crystal, space group, system, method, remark, log10 of the vacancy concentration per host atom required to trap 50% of the F at 100 °C, log10 of the vacancy concentration per host atom required to trap 50% of the F at 400 °C, log10 of the vacancy concentration per host atom required to trap 50% of the F at 800 °C
Zr, P6_3/mmc, F trapped at a vacancy, RPBE on rescaled r2SCAN geometries, not checked against measurements, -8.9, -5.3, -3.6